When Ni$_{3}$FeLu$_{2}$B$_{4}$C$_{2}$ (C222, no. 21) is calculated with PET-OMat-S (machine-learned potential), the volume is 11 Å³/atom. We ran DFT-PBE on Ge2SiC (P3m1) and found that its volume is 17 Å³/atom.